Computed values

Formula & Space group & Case & Theory & Remark & m$_{e}$* [m₀] \\
\hline
Hf2 N4 Zr1 & R3m, No. 160 & - & DFT-PBEsol & - & 0.24 \\
B2 N1 P1 & R3m, No. 160 & - & RPBE & doubtful: the gap is so narrow that the bands may be inverted & 0.41 \\
In1 O3 Sc1 & R32, No. 155 & - & SCAN & - & 0.36 \\
In1 N3 Sc1 Y1 & P3m1, No. 156 & - & DFT-r2SCAN & - & 0.49 \\
Al1 O4 Rb1 Si1 & P6$_{3}$, No. 173 & -3% [11$\bar{2}$0] uniaxial strain & DFT-PBE & - & 0.46 \\
Cl6 Pb1 Si1 & C2, No. 5 & -1.2% [100] uniaxial strain & RPBE+D3 & - & 1.83 \\
Ba3 O9 Sn1 Ti2 & Cmmm, No. 65 & at p = 10 GPa & DFT-r2SCAN & doubtful & 1.96 \\
Ba1 O6 Sr1 Zr2 & Pmm2, No. 25 & - & DFT-PBEsol & - & 0.57 \\
Ge1 Hf2 O6 Pb1 & P4/mmm, No. 123 & - & PBE+U & doubtful & 0.29 \\
In4Ga4S3Se5 & P3m1 & - & PBE+D3(BJ) & - & 0.12 \\
K1 Li1 O6 Ta2 & R32, No. 155 & - & DFT-PBEsol & - & 0.48 \\
InGaSSe & - & sheet, -1% biaxial strain in its plane & DFT-PBE & - & 0.21 \\
InGa2AlO6 & Cm & - & DFT-PBE & - & 0.23 \\
B1 CsCl & - & - & DFT-PBEsol & - & 0.40 \\
O3 Pb1 Sn1 & P4mm, No. 99 & - & DFT-r2SCAN & - & 0.28 \\
Al8 As10 Ga1 In1 & Cm, No. 8 & - & PBE+D3(BJ) & - & 0.09 \\